Simulation summary

monoclinic Se8 Sn3 Ta1 (P2/m, monoclinic), biaxial ε∥ = -1%, (010) plane | PBE+D3(BJ) | volume per atom: 24.7 A^3/atom